Computed values

Q: What does r2SCAN+rVV10 give for Sr2AgAs2 (C2/m)?
A: The As–As nearest-neighbor distance is 2.49 Å, the Ag–As nearest-neighbor distance is 2.57 Å and the Sr–As nearest-neighbor distance is 3.10 Å.

Q: What does r2SCAN give for Mg3Rh2IrIn3 (#189)?
A: The Mg–Ir nearest-neighbor distance is 2.64 Å, the Mg–Rh nearest-neighbor distance is 2.76 Å and the Rh–In nearest-neighbor distance is 2.85 Å.

Task: estimate the r2SCAN+U result for NaBa3NpO6 (#167).
Answer: Np–O nearest-neighbor distance 2.16 Å, Na–O nearest-neighbor distance 2.51 Å and Ba–O nearest-neighbor distance 2.64 Å

Q: What does r2SCAN+U give for Rb2GaCrF6 (#225)?
A: The Cr–F nearest-neighbor distance is 1.92 Å, the Ga–F nearest-neighbor distance is 2.45 Å and the Rb–F nearest-neighbor distance is 3.10 Å.

Task: estimate the r2SCAN result for Zr2Cu2Al3 (#63).
Answer: Cu–Al nearest-neighbor distance 2.41 Å, Zr–Cu nearest-neighbor distance 2.84 Å and Zr–Al nearest-neighbor distance 2.89 Å

Task: estimate the r2SCAN+rVV10 result for K2Ac2NpS6 (#12).
Answer: Np–S nearest-neighbor distance 2.70 Å, Ac–S nearest-neighbor distance 2.96 Å and K–S nearest-neighbor distance 3.21 Å

Q: What does r2SCAN give for RbLaP4O12 (#4)?
A: The P–O nearest-neighbor distance is 1.49 Å, the La–O nearest-neighbor distance is 2.45 Å and the Rb–O nearest-neighbor distance is 2.88 Å.

Q: What does r2SCAN give for PtZn2Ge (P63/mmc)?
A: The Pt–Ge nearest-neighbor distance is 2.48 Å and the Pt–Zn nearest-neighbor distance is 2.61 Å.

Task: estimate the r2SCAN result for Zr6PdN (P-1).
Answer: Zr–N nearest-neighbor distance 2.20 Å and Zr–Pd nearest-neighbor distance 2.67 Å

Task: estimate the r2SCAN result for CsOsO3N (#62).
Answer: Os–N nearest-neighbor distance 1.68 Å, Os–O nearest-neighbor distance 1.74 Å and Cs–O nearest-neighbor distance 3.12 Å

Task: estimate the r2SCAN+U result for KLuNiO3 (#63).
Answer: Ni–O nearest-neighbor distance 1.91 Å, Lu–O nearest-neighbor distance 2.23 Å and K–O nearest-neighbor distance 2.82 Å

Task: estimate the r2SCAN+U+rVV10 result for Cs6ZnCoO5 (Cm).
Answer: Co–O nearest-neighbor distance 1.82 Å, Zn–O nearest-neighbor distance 1.88 Å and Cs–O nearest-neighbor distance 2.82 Å

Task: estimate the r2SCAN result for Ra3TiO5 (#140).
Answer: Ti–O nearest-neighbor distance 1.82 Å and Ra–O nearest-neighbor distance 2.74 Å

Q: What does r2SCAN give for Hf2V3Ge4 (#14)?
A: The V–Ge nearest-neighbor distance is 2.45 Å and the Hf–Ge nearest-neighbor distance is 2.71 Å.

Q: What does r2SCAN give for BaCaLaBiO6 (#2)?
A: The Bi–O nearest-neighbor distance is 2.09 Å, the La–O nearest-neighbor distance is 2.33 Å, the Ca–O nearest-neighbor distance is 2.35 Å and the Ba–O nearest-neighbor distance is 2.63 Å.

Q: What does r2SCAN give for ScCo4Au (#216)?
A: The Co–Co nearest-neighbor distance is 2.40 Å, the Sc–Co nearest-neighbor distance is 2.83 Å and the Co–Au nearest-neighbor distance is 2.84 Å.